At the r²SCAN+rVV10 level, SnO2(100) covered by Bi2Al4O9(010) shows a work of separation of 0.58 J/m2, a minimum distance across the interface d_min of 2.19 Å and an interfacial dipole of -1.47 eV.
At the r²SCAN+rVV10 level, P63mc CdSe(10-10) on I4/mmm Ba2ZrO4(001) shows a work of separation of 0.68 J/m2, a minimum distance across the interface d_min of 2.19 Å and an interfacial dipole of 2.63 eV.
According to r²SCAN+rVV10, a Li(110)/Ti-terminated Ti5Si3(10−11) (Mn5Si3 type) stack has a work of separation of 1.84 J/m2, a work of adhesion Wad (at most 2γ_metal) of 1.10 J/m2, a Young–Dupré contact angle of 0 deg and an equilibrium interface separation deq of 1.69 Å.
At the r²SCAN+rVV10 level, NiAl(110) on PdCoO2(01−12) (delafossite structure) (remark: this method failed its lab check) shows a work of separation of 2.31 J/m2, a work of adhesion Wad (at most 2γ_metal) of 2.31 J/m2 and a Young–Dupré contact angle of 81 deg.
According to r²SCAN+rVV10, rhombohedral MoS2(0001) covered by Zn2PN3(100) has a work of separation of 0.44 J/m2, a minimum distance across the interface d_min of 2.74 Å and an interfacial dipole of 0.23 eV.
According to r²SCAN+rVV10, CaF2(111) covered by SnS2(0001) has a work of separation of 0.35 J/m2, a minimum distance across the interface d_min of 3.22 Å and an interfacial dipole of -0.29 eV.
According to r²SCAN+rVV10, InBO3(10-14) covered by HfGeO4(001) has a work of separation of 1.22 J/m2, a minimum distance across the interface d_min of 1.95 Å and an interfacial dipole of -0.15 eV.
At the r²SCAN+rVV10 level, LiC(101) covered by hexagonal BN(0001) shows a work of separation of 0.31 J/m2, a minimum distance across the interface d_min of 2.46 Å and an interfacial dipole of -0.18 eV.
According to r²SCAN+rVV10, InSe(0001) [P-6m2] covered by CaGeN2(110) has a work of separation of 0.36 J/m2, a minimum distance across the interface d_min of 3.06 Å and an interfacial dipole of -0.27 eV.
At the r²SCAN+rVV10 level, YTaO4(001) covered by WSe2(0001) shows a work of separation of 0.33 J/m2, a minimum distance across the interface d_min of 3.07 Å and an interfacial dipole of -0.15 eV.
At the r²SCAN+rVV10 level, a Tl(0001)/HfO2(210) (polar orthorhombic hafnia structure) stack (remark: this method failed a lab check: a work of adhesion's change between two substrates) shows a work of separation of 0.67 J/m2, a work of adhesion Wad (at most 2γ_metal) of 0.67 J/m2 and a Young–Dupré contact angle of 65 deg.
At the r²SCAN+rVV10 level, Cu2SiS3(010) covered by ScSe(100) (remark: this method failed a lab check: work of separation) shows a work of separation of 1.05 J/m2.
According to r²SCAN+rVV10, RhF3(01-12) covered by rhombohedral Al2O3(01-12) has a work of separation of 1.80 J/m2, a minimum distance across the interface d_min of 1.71 Å and an interfacial dipole of -1.95 eV.
According to r²SCAN+rVV10, a Sn(100)/SiC(11−20) (4H structure) stack (remark: this method failed its lab check) has a work of separation of 1.60 J/m2, a work of adhesion Wad (at most 2γ_metal) of 1.19 J/m2 and a Young–Dupré contact angle of 0 deg. Experimentally, Sn on SiC has a work of adhesion of 0.145 J/m² (1323 K, liquid metal).
According to r²SCAN+rVV10, LaOBr(001) covered by TiC(100) (remark: this method failed a lab check: work of separation) has a work of separation of 0.36 J/m2.
At the r²SCAN+rVV10 level, Te(10-10) covered by LiO(11-20) shows a work of separation of 0.37 J/m2, a minimum distance across the interface d_min of 2.77 Å and an interfacial dipole of -0.46 eV.